{"formula": "amorphous In-Ga-Zn oxide (In:Ga:Zn = 10:1:1)", "case": "O atom (bonded to 3 In and 1 Zn; 3.51 Å from the defect) at an O vacancy with one H 3.1 Å away (charge -1; as H on metal; the missing O was bonded to 4 In; the metals nearest to the vacant site are In at 1.7 Å, In at 1.9 Å, In at 2.2 Å, In at 3.1 Å and In at 3.7 Å)", "xc": "r²SCAN", "remark": "not checked against measurements; a learned potential made the glass; it may ionize in a larger cell; metals trap two of the electrons, and in HSE06 such forms are almost never as stable as charge +1; without the cell's charged background, about 0.2 eV higher per unit of positive charge; with the core hole its sign may differ", "initial-state O 1s binding-energy shift (relative to its element's mean in the defect-free film) [eV]": 0.26, "initial-state O 1s binding-energy shift (relative to the same atom without the defect) [eV]": 0.09}
{"formula": "low-density amorphous structure of InGaZnO4 at 4.75 grams per cubic centimetre", "case": "O atom (bonded to 1 In and 2 Zn; 3.38 Å from the defect) at an O vacancy (charge +2; the missing O was bonded to 1 In and 3 Zn; nearest metals Zn at 2.0 Å, Zn at 2.5 Å, In at 2.5 Å, Zn at 2.9 Å and Zn at 3.2 Å)", "xc": "r²SCAN", "remark": "not checked against measurements; a learned potential made the glass; without the cell's charged background, about 0.2 eV higher per unit of positive charge; with the core hole its sign may differ", "initial-state O 1s binding-energy shift (relative to its element's mean in the defect-free film) [eV]": -0.23, "initial-state O 1s binding-energy shift (relative to the same atom without the defect) [eV]": 0.01}
{"formula": "non-crystalline In2O3", "case": "O atom (bonded to 3 In; 2.64 Å from the defect) at interstitial H (charge -1; as a hydroxyl; nearest metals In at 2.6 Å, In at 2.7 Å, In at 2.8 Å, In at 3.5 Å and In at 3.6 Å)", "xc": "r²SCAN", "remark": "not checked against measurements; a learned potential made the glass; the structure isn't a minimum in HSE06; it may ionize in a larger cell; metals trap two of the electrons, and in HSE06 such forms are almost never as stable as charge +1; includes a lasting rearrangement of the glass; without the cell's charged background, about 0.2 eV higher per unit of positive charge; with the core hole its sign may differ", "initial-state O 1s binding-energy shift (relative to its element's mean in the defect-free film) [eV]": -0.27, "initial-state O 1s binding-energy shift (relative to the same atom without the defect) [eV]": -0.43}
{"formula": "In-Ga-Zn oxide (amorphous, 3:1:2 metal atomic ratio)", "case": "O atom (bonded to 3 In; 3.09 Å from the defect) at an O vacancy holding two H (charge 0; as two H on metals; the missing O was bonded to 2 In, 1 Ga and 1 Zn; nearest metals In at 2.0 Å, In at 2.2 Å, Ga at 2.3 Å, Zn at 2.8 Å and Ga at 3.3 Å)", "xc": "r²SCAN", "remark": "not checked against measurements; a learned potential made the glass; includes a lasting rearrangement of the glass; with the core hole its sign may differ", "initial-state O 1s binding-energy shift (relative to its element's mean in the defect-free film) [eV]": -0.88, "initial-state O 1s binding-energy shift (relative to the same atom without the defect) [eV]": 0.00}
{"formula": "In-Ga-Zn oxide (amorphous, 2:3:1 metal atomic ratio)", "case": "O atom (bonded to 3 Ga; 3.34 Å from the defect) at interstitial H (charge -1; as a hydroxyl; nearest metals Ga at 2.4 Å, Ga at 2.5 Å, In at 2.6 Å, Ga at 2.8 Å and In at 3.2 Å)", "xc": "r²SCAN", "remark": "not checked against measurements; a learned potential made the glass; the structure isn't a minimum in HSE06; metals trap two of the electrons, and in HSE06 such forms are almost never as stable as charge +1; without the cell's charged background, about 0.2 eV higher per unit of positive charge; with the core hole its sign may differ", "initial-state O 1s binding-energy shift (relative to its element's mean in the defect-free film) [eV]": 0.24, "initial-state O 1s binding-energy shift (relative to the same atom without the defect) [eV]": 0.28}
{"formula": "In-Ga-Zn oxide (amorphous, 1:3:2 metal atomic ratio)", "case": "O atom (bonded to 1 In and 2 Ga; 3.65 Å from the defect) at an O vacancy with one H 3.6 Å away (charge -1; as H on metal; the missing O was bonded to 1 Ga and 3 Zn; the metals nearest to the vacant site are Zn at 1.2 Å, Ga at 1.6 Å, Zn at 2.4 Å, Ga at 3.0 Å and Ga at 3.5 Å)", "xc": "r²SCAN", "remark": "not checked against measurements; a learned potential made the glass; metals trap two of the electrons, and in HSE06 such forms are almost never as stable as charge +1; without the cell's charged background, about 0.2 eV higher per unit of positive charge; with the core hole its sign may differ", "initial-state O 1s binding-energy shift (relative to its element's mean in the defect-free film) [eV]": 0.22, "initial-state O 1s binding-energy shift (relative to the same atom without the defect) [eV]": 0.19}
{"formula": "amorphous indium-gallium oxide (1:2 In:Ga)", "case": "O atom (bonded to 2 In and 1 Ga; 3.34 Å from the defect) at an O vacancy (charge +2; the missing O was bonded to 3 Ga; nearest metals Ga at 2.1 Å, Ga at 2.4 Å, Ga at 2.5 Å, In at 3.2 Å and Ga at 3.3 Å)", "xc": "r²SCAN", "remark": "not checked against measurements; a learned potential made the glass; without the cell's charged background, about 0.2 eV higher per unit of positive charge; with the core hole its sign may differ", "initial-state O 1s binding-energy shift (relative to its element's mean in the defect-free film) [eV]": -0.67, "initial-state O 1s binding-energy shift (relative to the same atom without the defect) [eV]": -0.12}
{"formula": "amorphous gallium-zinc oxide (1:2 Ga:Zn)", "case": "O atom (bonded to 1 Ga and 3 Zn; 3.94 Å from the defect) at an O vacancy holding two H (charge +2; as one H on metal and a hydroxyl; the missing O was bonded to 1 Ga and 3 Zn; nearest metals Ga at 1.7 Å, Zn at 2.3 Å, Zn at 2.8 Å, Zn at 3.0 Å and Zn at 3.4 Å)", "xc": "r²SCAN", "remark": "not checked against measurements; a learned potential made the glass; without the cell's charged background, about 0.2 eV higher per unit of positive charge; with the core hole its sign may differ", "initial-state O 1s binding-energy shift (relative to its element's mean in the defect-free film) [eV]": -0.02, "initial-state O 1s binding-energy shift (relative to the same atom without the defect) [eV]": 0.02}